Computed values

We ran DFT-PBEsol on a (11-20)-oriented surface of hexagonal LiBa2AgP2 [P-6m2, hexagonal] (film 6.7 angstroms in thickness) and found that its surface energy is 0.8 J/m2.
When a (001)-oriented surface of orthorhombic LaRhSn2 [Cmcm, orthorhombic] (film 6.9 angstroms in thickness) is calculated with DFT-HSE06, the density of states within about 0.2 eV of the Fermi level is 0.517 states/eV per atom.
We ran DFT-HSE06 on a (110)-oriented surface of tetragonal Fe5CoNi4 [P4/mmm, tetragonal] (film 5.2 angstroms in thickness) (remark: doubtful: it includes the strain energy of another functional's geometry) and found that its surface energy is 1.9 J/m2.
We ran DFT-PBEsol on Na2Ta2SeS3 [P3m1] and found that its bulk modulus is 82 GPa.